[DFT (r2SCAN)] amorphous HfO2 with 6.7 OH per nm², then modified (added HF: 0.8 per nm²), recoil ejection of F from the surface, F knocked outward at 0° to the surface normal, starting 0.48 Å below the highest atom, 1 F-Hf bond to the substrate, 1.19 nm² supercell at 0 K (remark: not checked against measurements; a learned potential made the glass): single-point removal energy of neutral F with no geometry optimization = 7.36 eV
[RPBE on r2SCAN geometries] initially adsorbate-free Mo(110) slab with S added at an areal density of 14.3 nm⁻², recoil ejection of S from the surface, outermost S coordinated to 1 Mo of the surface, kicked straight out along the normal, lateral cell area 0.84 nm², 0 K (remark: the same calculation in r2SCAN missed its lab check on differences between elements' cohesive energies): single-point removal energy of neutral S with no geometry optimization = 4.46 eV